crystal & symmetry & method & density of states within about 0.2 eV of the Fermi level [states/eV per atom] & mean Fermi velocity [10⁵ m/s] \\
\hline
In$_3$Se & Imm2 & DFT-HSE06 & 0.267 & 9.841 \\